Simulation summary

formula	space group	system	theory	γ_surf [J m⁻²]
BiInS3	P2_1/m	(20-1) surface	r2SCAN+rVV10	0.45